Within DFT-LDA, Nb₈Mn₅Fe₃ [No. 221] (remark: doubtful: it includes the strain energy of another functional's geometry) is found to have a formation energy referenced to the Pm3̄m phases of NbMn and NbFe of 3.874 meV/atom.